DFT results

r2SCAN+rVV10 predicts that a Pca2_1 ZrO$_2$ (011) slab in vacuum (8 cation layers) (polar along c, each face carrying 3 HF per 38 Å² surface cell) (remark: not checked against measurements) has a change from the bulk in the spacing between cation layers 1 and 2 (counted from the polarization's positive face) of -6.6 %, a change from the bulk in the spacing between cation layers 2 and 3 (counted from the polarization's positive face) of 2.3 %, a change from the bulk in the spacing between cation layers 3 and 4 (counted from the polarization's positive face) of 0.6 %, a change from the bulk in the spacing between cation layers 4 and 5 (counted from the polarization's positive face) of 1.5 %, a change from the bulk in the spacing between cation layers 5 and 6 (counted from the polarization's positive face) of -0.3 % and a change from the bulk in the spacing between cation layers 6 and 7 (counted from the polarization's positive face) of 0.9 %.

r2SCAN+rVV10 gives a Pbcn HfO$_2$ (111) slab in vacuum (5 cation layers) (Miller indices referred to a 4.9 × 5.7 × 5.2 Å cell, under -3% biaxial strain, clean surfaces) (remark: this method missed its lab check; the film left that phase as it relaxed, and what it became depends on the search) a change from the bulk in the spacing between cation layers 1 and 2 (counted from the surface, mean of both faces) of -6.6 % and a change from the bulk in the spacing between cation layers 2 and 3 (counted from the surface, mean of both faces) of -5.1 %.

r2SCAN+rVV10 gives a Pca2_1 Hf$_{0.5}$Zr$_{0.5}$O$_2$ (111) slab in vacuum (5 cation layers) (polar c axis, layer-by-layer Hf/Zr ordering, 1 adsorbed HF per face per 45 Å² surface unit cell) (remark: not checked against measurements) a change from the bulk in the spacing between cation layers 1 and 2 (counted from the polarization's positive face) of -1.5 %, a change from the bulk in the spacing between cation layers 2 and 3 (counted from the polarization's positive face) of 0.9 %, a change from the bulk in the spacing between cation layers 3 and 4 (counted from the polarization's positive face) of 0.9 % and a change from the bulk in the spacing between cation layers 4 and 5 (counted from the polarization's positive face) of 0.3 %.